DFT results

Calculations on the W-Co-Al compound W2Co3Al (space group Cmmm) with r²SCAN+SOC yield a density of electronic states g(E) within roughly 0.2 eV on either side of the Fermi level of 0.631 states/eV per atom.

With PBEsol, we obtain for potassium gallium tin sulfide (KGaSnS4) (space group I-4) (+1.5% biaxial strain in the (001) plane, other dimensions held) a lowest zone-centre optic mode frequency (negative when imaginary) of 67.78 cm-1, a mean high-frequency relative permittivity of 4.844, a zero-frequency electronic refractive index (directional average) of 2.201 and a linear birefringence (e-ray index minus o-ray index) of -0.057.